| Compound | Case | Functional | Density of states within about 0.2 eV of the Fermi level [states/eV per atom] | Spin polarisation near the Fermi level [%] | Largest spin moment on one atom [μB] |
|---|---|---|---|---|---|
| L12 Ni₃Mn | (1 1 1) surface plane, 8.1 Å thick layer | revPBE | 1.164 | -11.01 | 3.439 |